DFT results

| Compound | Space group | Functional | Shear modulus G [GPa] | Young's modulus E [GPa] |
|---|---|---|---|---|
| AuCl₆Tl | F4̄3m | r2SCAN | 4 | 12 |
| C14 Al₂Hf | - | r2SCAN | 101 | 240 |
| Ru₂ScSi₂ | Pbcm | r2SCAN | 103.4 | 264 |
| Ba₂InTl | Fm3̄m | r2SCAN | 16.4 | 40 |
| BeCaF₄ | I4₁/amd | r2SCAN | 31 | 82 |
| AuInY | F4̄3m | r2SCAN | 11 | 30 |
| CaMgPd | P6̄2m | PBE | 22 | 59 |
| CoF₆Hf | P1̄ | r2SCAN+U | 48.6 | 123 |
| InLuPd | P6̄2m | r2SCAN | 32 | 88 |
| InPa₂Pt₂ | P4/mbm | r2SCAN | 52 | 140 |
| ScGa2 | P6/mmm | PBE | 48.8 | 122 |
| Ba₂MnO₆Pu | Fm3̄m | r2SCAN+U | 55 | 143 |
| Mg₃Pd | Pnma | PBE | 19 | 52 |
| Cr₃Mo₃Rb₂S₆ | P6̄ | r2SCAN+rVV10 | 22 | 56 |
| F₁₃Sb₄Tl | I4̄ | r2SCAN+rVV10 | 13 | 33 |
| BCr₃Nb₃P₂ | P6̄2m | r2SCAN | 147 | 369 |